Formula & System & Theory & Remark & Result \\
\hline
CH adsorbed on the η2-phase CuAl (001) surface, Al/Cu-terminated, in the b < c < a cell setting & 1.23 nm² cell & r2SCAN+rVV10//rev-vdW-DF2 & not checked against measurements & integral formation energy per adsorbate at 0.8 nm⁻², CH$_4$(g)/H$_2$(g) references 1.44 eV; integral formation energy per adsorbate at 4.1 nm⁻², CH$_4$(g)/H$_2$(g) references 1.47 eV \\
superlattice of alternating (100) layers of anatase TiO$_2$ and HfO$_2$ & 2 and 1 cation planes in turn, stress-free, space group Imma & r2SCAN+rVV10 & not checked against measurements; functionals give different space groups & mean distance between titanium and its coordinating neighbours 1.969 angstrom; minimum first-shell bond length R$_{min}$ of Ti 1.906 angstrom; effective coordination number (ECoN) of Ti 5.9; maximum deviation of titanium from its ideal crystallographic position 0.06 angstrom; mean distance between hafnium and its coordinating neighbours 2.036 angstrom; minimum first-shell bond length R$_{min}$ of Hf 1.998 angstrom \\